According to ωB97X-D3(BJ), the reactant complex for gas-phase abstraction from ScBr₃ by SiCl₃ to give ScBr₂ and SiBrCl₃ (doublet) has a Sc-Br distance (bond that the reaction breaks) of 2.47 Å, a Sc-Br Mayer bond order (bond that the reaction breaks) of 0.90, a Si-Br distance (bond that the reaction forms) of 3.12 Å and a Si-Br Mayer bond order (bond that the reaction forms) of 0.20.
According to ωB97X-D3(BJ), the activated complex of the gas-phase reaction in which Si₂Cl₆ silylates ScBr₃ to yield Sc(SiCl₃)Br₂ and SiBrCl₃ (singlet path) has a Sc-Br distance (breaking bond) of 2.92 Å, a Sc-Br Mayer bond order (breaking bond) of 0.31, a Si-Si distance (breaking bond) of 2.87 Å, a Si-Si Mayer bond order (breaking bond) of 0.35, a Sc-Si distance (forming bond) of 2.73 Å and a Sc-Si Mayer bond order (forming bond) of 0.44.
According to ωB97X-D3(BJ), the pre-reaction complex of the gas-phase protolysis ScBrF₂ + HF → ScF₃ + HBr (singlet) has a Sc-Br distance (bond that the reaction breaks) of 2.53 Å, a Sc-Br Mayer bond order (bond that the reaction breaks) of 0.79, a H-F distance (bond that the reaction breaks) of 0.97 Å, a H-F Mayer bond order (bond that the reaction breaks) of 0.80, a Sc-F distance (bond that the reaction forms) of 2.20 Å and a Sc-F Mayer bond order (bond that the reaction forms) of 0.29.
According to ωB97X-D3(BJ), the gas-phase protolysis ScCp2Cl + HBr → ScCp2Br + HCl has a Sc-Br distance (new bond in the first product) of 2.52 Å, a Sc-Br Mayer bond order (new bond in the first product) of 0.96, a Hirshfeld charge on the Sc in the first product of 0.42 e, a H-Cl distance (new bond in the second product) of 1.28 Å and a H-Cl Mayer bond order (new bond in the second product) of 0.99.